When the TiSnSe4 (110) surface (space group #74) (5.3 Å film) is calculated with DFT-PBE, the E_surf is 0.2 J m⁻².

When Br on the Te site (6-fold site) in GeBi2Te4 (space group #166) (1 in 16) is calculated with rev-vdW-DF2, the unit cell dimension a is 4.385 Å, the lattice parameter c is 41.11 Å, the avg. dopant–NN distance (6 neighbors) is 3.198 Å and the per-atom volume change ΔV/V_0 is 0.322 %.

When the PdNiGeSi (100) surface (space group #31) (6.7 Å film) is calculated with DFT-PBE, the E_surf is 1.2 J m⁻².

When a neutral K interstitial in rock-salt KCl (space group Fm-3m) (32-atom cell) is calculated with B3LYP, the calculated E_LUMO − E_HOMO is 0.000 eV and the maximum spin magnetic moment on a single atom is 0.007 μ_B.

We ran SevenNet-0 (machine-learned potential) on LaB2C2 (space group #127) and found that its ΔH_f is -0.5 eV atom⁻¹.

We ran DFT (LDA) on the neutral S self-interstitial in TiMoS4 (space group #187) (24-atom cell, from the pure elements) (remark: doubtful: it includes the strain energy of another functional's geometry) and found that its defect formation enthalpy ΔH_f is 1.0 eV.

We ran RPBE on Co2C (dicobalt carbide) (space group #58) and found that its density of states N(E) averaged over approximately E_F ± 0.2 eV is 0.803 states/eV per atom.

When the (001) surface of Fe (iron) (space group #225) (3.4 Å film) is calculated with r2SCAN+rVV10 (remark: doubtful), the calculated E_gap is 0.0 eV. In the lab, bulk Fe (Im-3m) shows a band gap of 0 eV (a metal, no gap).

When a sheet of Al3In2GaSe6 is calculated with DFT-PBEsol, the calculated E_gap is 2.1 eV.

We ran DFT-PBEsol on Ga3Sc2AlP3N3 (space group Cm) and found that its ΔH_f is -0.9 eV atom⁻¹.

We ran DFT (LDA) on the YInN2 (001) surface (space group #141) (9.4 Å film) and found that its work function φ is 4.3 eV.

When the K2NiAs2 (100) surface (space group #63) (12.8 Å film) is calculated with PET-OMat-S+D3(BJ) (machine-learned potential), the E_surf is 0.5 J m⁻².

We ran DFT-PBEsol on zinc-blende gallium bismuthide (space group #216) and found that its cell volume per atom is 32 A^3/atom.

When the tetragonal rutile tin dioxide (001) surface (4.9 Å film) is calculated with DFT-PBE, the electron affinity χ is 5.8 eV. When SnO2 (P42/mnm) is measured, the electron affinity is 4.8 eV.

When a two-dimensional structure of ZrSn2PtSe8 (space group #10) (1 layer) is calculated with PET-MAD-S 1.6+D3(BJ) (machine-learned potential), the energy of cleavage is 0.3 J m⁻².

We ran PBE+D3(BJ) on a two-dimensional structure of CeOS (space group #156) (1 layer) and found that its avg. NN distance r_NN is 2.467 Å, its thickness d from the bottommost to the topmost atom is 10.97 Å and its unit cell dimension a is 3.864 Å.